First-principles data

formula & symmetry & system & theory & remark & result \\
\hline
WMo$_{2}$Si$_{6}$ & C222, No. 21 & +2% uniaxial strain parallel to [100] & GGA-PBE & - & energy relative to the unstrained cell 5.906 meV/atom; uniaxial stress, positive in tension 6.729 GPa \\
germanium disulphide & P4$_{2}$/nmc, No. 137 & -4.5% isotropic strain within the (001) plane & PBE+D3(BJ) & - & energy relative to the unstrained cell 40.84 meV/atom; mean in-plane stress, positive in tension -7.054 GPa \\
ordered CsPbCl$_{1.5}$Br$_{1.5}$ & P$\bar{4}$m2, No. 115 & +3% isotropic strain within the (001) plane & GGA-PBE & doubtful & energy relative to the unstrained cell 9.663 meV/atom \\
CuPt-ordered InGaAs2 & R3m & -1.5% biaxial strain in the (0001) plane & GGA-PBEsol & - & energy relative to the unstrained cell 5.182 meV/atom; mean in-plane stress, positive in tension -2.078 GPa \\